Calculated properties

SnIr2Zr2Li2Ge [P-4m2] by r2SCAN → formation energy -0.8 eV/atom
Pd9ZrMg2 [P4/mmm] by r2SCAN → plasma frequency 4.34 eV, rms Fermi velocity 3.67 ×10⁵ m/s, resistivity times mean free path 11.8 ×10⁻¹⁶ Ω m², lowest plasma frequency 3.39 eV, highest plasma frequency 4.74 eV, resistivity times mean free path along best axis 10.5 ×10⁻¹⁶ Ω m²
C20H15Br2NO [P-1] by r²SCAN+rVV10 → electron density of states mass 5.0 m_e, effective density of conduction states at 300 K 2.8e+20 per cm³, distance to the next conduction band 0.00 eV, hole mass 19 m_e, hole density of states mass 7.9 m_e, effective density of valence states at 300 K 5.6e+20 per cm³
ZnSb4N6H18S7 [P-1] by r²SCAN+rVV10 → bulk modulus 20 GPa
Co2Tl2KF7 [C2] by r²SCAN+U → distance to the next valence band of its spin 0.00 eV
Ba3MgSb2O9 [P63/mmc] by r2SCAN → distance to the next valence band 0.00 eV
AlHf3Sc2 [Cmmm] by r2SCAN → reflectance (450 nm) 51 %, reflectance (550 nm) 53 %, reflectance (633 nm) 62 %, reflectance (650 nm) 63 %
Ba4Sb2F [I4/mmm] by r²SCAN+rVV10 → states at Fermi level with spin-orbit coupling 0.73 per eV per atom
PdMg8 [I4/mmm] by r2SCAN → formation energy -0.1 eV/atom
Nb6CsS8 [P-3] by r2SCAN → states at the Fermi level per eV per atom of its element (Nb 4d) 0.27, states at the Fermi level per eV per atom of its element (S 3p) 0.042
Mg2Pd4Cu3 [C2/m] by r2SCAN → mean Bader basin volume (Mg) 5.2 Å³, mean Bader basin volume (Pd) 19.1 Å³, mean Bader basin volume (Cu) 13.4 Å³
TaScS4 [C2/m] by HSE06 → calculated least direct gap 0.65 eV, calculated band gap with spin-orbit coupling 0.61 eV, calculated least direct gap with spin-orbit coupling 0.61 eV